| Formula | System | Theory | Remark | Distance from the attacked Y to the leaving O [Å] | Distance from the attacked Y to the molecule's N [Å] | Distance from the molecule's N to the transferred H [Å] | Distance from the leaving O to the transferred H [Å] |
|---|---|---|---|---|---|---|---|
| amorphous Y2Si2O7 | reaction Y-O + NH3 → Y-NH2 + H-O of one molecule with one Y-O bond, at one 2.3 Å bond picked as typical, with the attacked Y bonded to 7 O, and the leaving O to 1 Si and 3 Y at angles of 98°, 105° and 129° to the bond, with the molecule beside it, before it reacts | r2SCAN+rVV10 | a learned potential made the glass | 2.26 | 2.56 | 1.02 | 3.53 |